DFT results

[Boltzmann equation in PET-MAD, on a structure that the potential relaxed and DFT didn't] Bi1 Cs2 In1 [I4_1cd], temperature: 300: mean width of the phonons, as a share of their frequency, at 300 K by the Boltzmann equation in a learned potential = 4.30 %
[HSE] Ag2 Te3 V2 [P6_3/mmc]: calculated band gap = 1.83 eV